{"compound": "TlSbSe", "space_group": "Cm", "method": "DFT-HSE06", "theoretical bandgap [eV]": 0.35}